Computed values

| Formula | Symmetry | System | Theory | Remark | Result |
|---|---|---|---|---|---|
| monoclinic HfO2(010) between TiN(001) electrodes | - | mean line of the regular N atoms inside the electrode in a stack | PBEsol on r2SCAN geometries | one small model of the interface; the stack has a lower, rebuilt form | standard deviation of the initial-state N 1s core-level shift across atoms 0.03 eV |
| silicon | - | O$_\text{Si}$ defect, charge 0, atom: Si with 4 Si at 2.34 to 2.35 Å, 3.2 Å from the defect | PBEsol ΔSCF on r2SCAN geometries | such values missed their lab check; one k-point can split like atoms by about 0.3 eV; the frozen core may make Si's shifts 10 to 20% too large | Si 2p binding energy shift with respect to the pristine bulk -0.12 eV |
| hydroxylated α-Al$_{2}$O$_{3}$(0001) (15.3 bridging OH/nm²) | - | Al atom (in C2H6AlO3; bonded to O and C, and to 3 O of the surface) of the adsorbed product of the step O-AlMe2* + O3 → O-AlMe(OOOMe)* (earlier: AlMe3 monomer binds at O-H and loses Me as CH4), at a coverage of 0.73/nm² | r2SCAN ΔSCF on r2SCAN+rVV10 geometries | its lab check passed, but had no case like this; its calibration, in a metal, may not carry over; the product may have lower forms | Al 2p3/2 core ionization energy (relative to the vacuum level of the surface with no adsorbate, calibrated using one experimental peak) 77.44 eV |
| amorphous indium gallium zinc oxide with an atomic ratio of In:Ga:Zn = 10:1:1 | - | O atom (neighbours In at 2.03 Å (which has 4 O), In at 2.15 Å (5 O), In at 2.36 Å (6 O); 1.37 Å from the defect) at an O vacancy (charge +2; the missing O was bonded to 3 In; nearest metals In at 2.1 Å, In at 2.3 Å, In at 2.5 Å, In at 2.9 Å and In at 3.4 Å) | r2SCAN ΔSCF | not checked against measurements; a learned potential made the glass; without the cell's charged background, about 0.2 eV higher per unit of positive charge | O 1s XPS binding energy shift vs. the mean over O atoms in the defect-free film 0.28 eV |
| tetragonal (P42/nmc) HfO2 with Ti on 6.25% of the cation sites | - | clamped to the polar phase's (111) plane at +2% biaxial strain, in its own lowest orientation, one quasi-random Hf30Ti2O64 cell | DFT (r2SCAN) | the same calculation in r2SCAN+rVV10 missed its lab check; the tetragonal cell is distorted, and is tetragonal only on average | relative energy with respect to the ferroelectric Pca2_1 film 34.8 meV per formula unit |
| carbon | Fd$\bar{3}$m | Cl$_\text{C}$ defect, charge -1, spin 1, about C2v symmetry, nucleus: C with 4 C at 1.53 to 1.55 Å, 2.33 Å from the atom with the most spin, mean of 4 alike | hybrid DFT (HSE06) | - | isotropic ¹³C hyperfine coupling constant 18.7 MHz; anisotropic ¹³C HFC A$_{aniso}$ (A∥ = A$_{iso}$ + 2A_aniso) 1.45 MHz; local spin population from Voronoi analysis 0.029 electrons; s-orbital spin population in the atom's PAW sphere 0.005 electrons; p-orbital spin population in the atom's PAW sphere 0.012 electrons |
| amorphous InGaZnO$_{4}$ cooled from the melt at 270 K/ps | - | O atom (bonded to 1 In and 2 Zn at 1.89 to 2.08 Å), sample 6, generated by quenching, no defect introduced | HSE06 on r2SCAN geometries | such values missed their lab check; a learned potential made the glass | ¹⁷O quadrupole coupling C_Q (eQV_zz/h) 4.69 MHz |
| wurtzite Al0.67Sc0.33N with Be on 18.8% of the cation sites and compensating vacancies on 6.25% of the N sites | - | stress-free, one quasi-random Al23Sc16Be9N45 cell | r2SCAN+rVV10 | - | mean Z*$_{⊥}$(Al), perpendicular to c 2.59 e; average Born effective charge of Al along the c axis 2.69 e; mean Z*$_{⊥}$(Sc), perpendicular to c 3.02 e; average Born effective charge of Sc along the c axis 3.31 e; mean Z*$_{⊥}$(Be), perpendicular to c 1.67 e; average Born effective charge of Be along the c axis 1.84 e |
| elementary step CHCH(O)CHCHC* + * → CCHCHCHO* + CH* on W(110) | - | - | r2SCAN+rVV10//rev-vdW-DF2 | not checked against measurements | reaction energy at infinite separation of the adsorbed species -1.15 eV |
| interstitial O impurity at an asymmetric Σ27 grain boundary in fcc Cu, (1 $\bar{4}$ 1)/($\bar{1}$1 $\bar{4}$ 5), misorientation 35.4° | - | position 12 in the MLIP stability order of 91 sites (most stable = 1), coverage of 1.23 solute atoms per nm² | DFT-PBEsol | not checked against measurements; the solute changed the boundary's structure | E$_{seg}$ relative to the most stable site in bulk Cu (negative if bound) -1.00 eV |
| gas-phase reaction Si(CH3)2(N(CH3)2)2 + Si(OH)(OSiH3)3 → Si(CH3)2(N(CH3)2)(OSi(OSiH3)3) + HN(CH3)2 | - | second reactant: a molecular model of a lone silanol; surface modeled: silica | r2SCAN-D4//ωB97X-D3(BJ) | not checked against measurements; part of the path wasn't followed, so the barrier may be higher | activation enthalpy at 298 K relative to the separated reactants on the singlet surface 17.3 kJ mol⁻¹ |
| monoclinic HfO2 | P21/c | Mg on Hf's site, net spin 0 μB at charge 0 and 1 μB at charge -1 | HISS | one charge is never the lowest (negative U); one vibration describes it poorly; from an extrapolated curve; such values missed their lab check | S$_{HR}$ in charge state 0, from the geometry of charge state -1 40 |